Simulation summary

Ac$_{2}$O$_{2}$(SO$_{4}$) (space group No. 15) by r2SCAN meta-GGA → mean atomic volume 15.1 Å³/atom
Gd$_{2}$O$_{2}$ClF (space group No. 38) by r2SCAN meta-GGA → mean atomic volume 15.9 Å³/atom